Compound	Case	Theory	Remark	⁶⁷Zn quadrupole coupling constant (C_Q) [MHz]
non-crystalline InGaZnO4	Zn atom (bonded to 4 O; 3.12 Å from the defect) at an O vacancy (charge 0; the missing O was bonded to 2 In and 1 Zn; nearest metals Zn at 1.7 Å, In at 1.8 Å, In at 2.2 Å, Zn at 2.7 Å and Zn at 3.1 Å)	LAK on r²SCAN geometries	such values missed their lab check; a learned potential made the glass	-33.9